crystal  space group  case  method  result
cesium silver selenide CsAg3Se2  C2/m  -  r2SCAN+rVV10  density 6.65 g/cc; formation energy with respect to competing phases -20 meV/atom; energy of cohesion 3.15 eV/atom
zinc indium telluride Zn3In2Te6  C2  temperature: 300  r2SCAN+rVV10  phonon thermal conductivity along the c axis at 300 K from r2SCAN Boltzmann transport calculations 3.88 W m-1 K-1
spinel AgIn5S8  -  -  r2SCAN meta-GGA  attenuation length at a wavelength of 30.4 nm from time-dependent DFT 33.0 nm; attenuation length at a wavelength of 58.4 nm from time-dependent DFT 15.4 nm; R(30.4 nm) from TDDFT 0.19 %; R(58.4 nm) from TDDFT 5.1 %
barium lead telluride BaPb3Te4  R-3m  temperature: 300  Boltzmann equation in r2SCAN+rVV10  orientation-averaged phonon thermal conductivity at 300 K from r²SCAN Boltzmann transport calculations 0.84 W m-1 K-1; lattice thermal conductivity along the least conductive direction at 300 K (BTE, r2SCAN) 0.83 W m-1 K-1; max/min LTC anisotropy at 300 K (DFT-r2SCAN + BTE) 1.01; average phonon linewidth-to-frequency ratio at 300 K from the Boltzmann transport equation with r2SCAN 5.65 %; Wigner coherence term as a fraction of the total lattice thermal conductivity at 300 K (r2SCAN, Boltzmann transport) 28.47 %